First-principles data

Crystal & Space group & System & Theory & Remark & Result \\
\hline
Au-Al compound AuAl & P4/nmm & (001) facet, t$_{film}$ = 15.8 Å & r2SCAN+D4 & - & density of states within about 0.2 eV of the Fermi energy 0.227 states/eV per atom \\
calcium platinum phosphide (CaPt$_3$P) & C2/m & neutral Vac$_{Pt}$ (9-fold site), 30 atoms per supercell, pure elements as reference & r2SCAN+SOC & doubtful: it includes the strain energy of another functional's geometry & formation energy 0.83 eV \\